First-principles data

| Compound | Symmetry | System | Theory | Remark | Result |
|---|---|---|---|---|---|
| single Zn impurity atom in a borosilicate glass of composition four B to 15 Si | - | averaged over the lowest-energy site in each cell | DD-PBE0 on r2SCAN geometries | not checked against measurements; the glass is a bond-switching model | charge-state transition level (+/2+) referenced to the VBM 5.00 eV; charge-state transition level (0/+) referenced to the VBM 5.18 eV |
| the reaction Rh(C2H4)* → Rh* + C2H4* on Si-terminated MnP-type RhSi(011) (axes b < a < c) | - | - | harmonic transition-state theory on RPBE//rev-vdW-DF2 | - | log10 k_f(200 °C) in s⁻¹ -1.6; log10 k_f(300 °C) in s⁻¹ 0.8; log10 k_f(400 °C) in s⁻¹ 2.5; log10 of the backward rate constant in site⁻¹ s⁻¹ at 300 °C and unit coverages 6.0 |
| amorphous Ta2O5 with 4.7 OH per nm² | - | reaction [C4H9O3P]H* + Hf(NMe2)4 → [C4H9O3P]Hf(NMe2)3* + HNMe2 (Hf(NMe2)4 = tetrakis(dimethylamido)hafnium) at a full inhibitor layer of butylphosphonic acid (bound by BuPO3H2 + OH* → PC4H10O3* + H2O; 4.7 per nm²), less one molecule per cell,, 1.27 nm² cell | HSE06-D3(BJ)//r2SCAN+rVV10 | not checked against measurements; one patch of a glass that a learned potential made; the reference layer relaxed to a lower form; the slab has a lower form | energy of the transition state with respect to the separated reactants -0.87 eV; E_a from the adsorbed state 0.02 eV; ΔE_rxn (separated reactants → adsorbed products) -1.85 eV; reaction energy including product desorption, relative to the separated reactants -1.42 eV |
| GaAl₇N₈ | Cm | carbon at an interstitial site, chemically ordered alloy, growth conditions giving the lowest formation energy, Δμ(C) = 0 eV with respect to elemental C | r2SCAN with HSE06 band edges | a lower state may be missing; not checked against measurements | formation energy in the +2 charge state with the Fermi level at the valence band maximum 1.83 eV; formation energy in the +1 charge state with the Fermi level at the valence band maximum 3.72 eV; formation energy in the 0 charge state with the Fermi level at the valence band maximum 6.69 eV; formation energy in the -1 charge state with the Fermi level at the valence band maximum 10.25 eV; formation energy in the -2 charge state with the Fermi level at the valence band maximum 14.79 eV; formation energy with the Fermi level at midgap 6.34 eV |
| a free-standing (110) film of 8 cation layers cut from polar orthorhombic (Pca21) ZrO2 | - | polar axis c, with 3 HCl taken up on each face per 37 Å² cell | r2SCAN+rVV10 | not checked against measurements; sensitive to the arrangement of H | absolute difference in E_vac between the top and bottom surfaces 0.01 eV; ionisation energy change ΔIE from the bare film (bulk band-edge reference, two-face average) 2.55 eV |
| amorphous SiO₂ with 4.1 OH/nm² | - | reaction Ru(tmm)(CO)3 → Ru(tmm)(CO)2* + CO (Ru(tmm)(CO)3 = tricarbonyl(trimethylenemethane)ruthenium) at a full inhibitor layer of trimethoxy(phenyl)silane (bound by SiPh(OMe)3 + H* → SiC8H11O2* + CH4O; 2.1 per nm²), 1.45 nm² supercell, gas pressure 10 Pa | transition-state theory on HSE06-D3(BJ)//r2SCAN+rVV10 | not checked against measurements; one patch of a glass that a learned potential made; the slab has a lower form; with estimated vibrations | log10 k_fwd (k_fwd in s⁻¹, adsorbed reactant) at 250 °C -13.7 |
| isolated neutral Ne–Y atom pair | - | lowest electronic state identified | scalar-relativistic r2SCAN | - | energy gap between the two lowest electronic configurations found at 1.1 Å 0.61 eV; energy gap between the two lowest electronic configurations found at 1.2 Å 0.84 eV; energy gap between the two lowest electronic configurations found at 1.3 Å 0.94 eV; energy gap between the two lowest electronic configurations found at 1.4 Å 0.91 eV; energy gap between the two lowest electronic configurations found at 1.5 Å 0.75 eV; energy gap between the two lowest electronic configurations found at 1.6 Å 0.57 eV |
| anatase (TiO₂)_8 containing 1 substitutional Sn at Ti positions | - | (101) film at -2% biaxial strain, space group Cm, the ideal anatase cell's axes | DFT (PBEsol) | not checked against measurements; includes local shifts around the defects | site-averaged Ti polar displacement δ_a 0.015 Å; average polar shift of Ti in the b direction 0.000 Å; average Ti polar off-centering along c 0.002 Å; ionic polarization calculated from formal charges 1.3 μC/cm2 |
| reaction Ta((CH3)3CN)(N(CH3)2)(NH)* → Ta((CH3)3CN)(HN(CH3)2)N* on N-terminated ε-TaN(10-11) | - | - | harmonic transition-state theory on rev-vdW-DF2 | this method missed its lab check on barriers | log10 k_f(200 °C) in s⁻¹ -2.6; log10 k_f(300 °C) in s⁻¹ 0.1; log10 k_f(400 °C) in s⁻¹ 2.0; 300 °C reverse rate constant, log10(k/s⁻¹) 5.6 |
| polar orthorhombic (Pca21) HfO2 with Sr on 6.25% of the cation sites and compensating vacancies on 3.12% of the O sites, with the dopants filling adjacent cation planes in turn, normal to the polar phase's c axis | - | stress-free, Hf30Sr2O62 cell | r2SCAN+rVV10 | - | volume per cation 33.62 Å3; mean anion polar displacement (fluorite reference) 0.255 Å |
| amorphous InGaZnO₄ quenched at 3 K/ps | - | In atom (with a share of the trapped electrons; neighbours O at 2.09, 2.18, 2.24 and 2.26 Å; nearest metal Zn at 2.82 Å; 4.88 Å from the defect) at interstitial H (charge -1; as a hydroxyl; nearest metals Ga at 2.4 Å, Ga at 2.5 Å, Zn at 2.5 Å, Ga at 2.8 Å and In at 2.8 Å) | LAK ΔSCF on r2SCAN geometries | not checked against measurements; a learned potential made the glass; the structure isn't a minimum in HSE06; metals trap two of the electrons, and in HSE06 such forms are almost never as stable as charge +1; includes a lasting rearrangement of the glass; without the cell's charged background, about 0.2 eV higher per unit of positive charge | In 3d XPS binding energy shift vs. the mean over In atoms in the defect-free film -0.08 eV |
| gaseous GeH2Me2 | - | - | PBE0-D3(BJ) | - | magnitude of the dipole moment 0.70 D; energy of the highest-lying occupied molecular orbital -8.50 eV; calculated HOMO-LUMO energy gap 8.33 eV; zero point energy 233.0 kJ mol⁻¹; S°_298 312 J/(mol K); harmonic IR peak position of the most intense band 2116 cm-1 |
| loss of H⁺ and H₂O from the neutral complex [YF₃(H₂O)₄] to form [YF₃(OH)(H₂O)₂]⁻ in water | - | - | LC-ωPBE-D3(BJ)/SMD//B3LYP-D4 with no outer waters and a literature proton hydration energy | the same calculation in ωB97M-V/SMD missed its lab check; the method's mean absolute error on like measurements is 4.1 log units | negative base-10 logarithm of the acid dissociation constant at 25 °C 11.9 |
| tetragonal P42/nmc phase of ZrO₂ with 6.25% of its cations replaced by La, one adjacent cation plane after another along the c axis of the polar phase, and 1.56% of its O atoms removed for charge neutrality | - | Zr₃₀La₂O₆₃ cell at its equilibrium lattice parameters | HSE06 hybrid DFT | not checked against measurements | short lattice constant of the pseudocubic cell 5.113 Å; second-longest pseudocubic lattice parameter 5.116 Å; maximum pseudocubic lattice parameter 5.208 Å |
| Ga₂O₃ (amorphous) | - | O atom (bonded to 3 Ga; 2.70 Å from the defect) at interstitial H (charge -1; as a hydroxyl; nearest metals Ga at 2.4 Å, Ga at 2.7 Å, Ga at 2.8 Å, Ga at 2.9 Å and Ga at 3.1 Å) | r2SCAN meta-GGA | such values missed their lab check; a learned potential made the glass; metals trap two of the electrons, and in HSE06 such forms are almost never as stable as charge +1 | C_Q(¹⁷O) 5.84 MHz; EFG asymmetry parameter η 0.32 |
| gaseous Al(C5Me5) | - | name: (pentamethylcyclopentadienyl)aluminium | B2GP-PLYP-D3(BJ)//ωB97X-D3(BJ) | not checked against measurements | IE_v 7.31 eV; first adiabatic ionization energy 7.00 eV |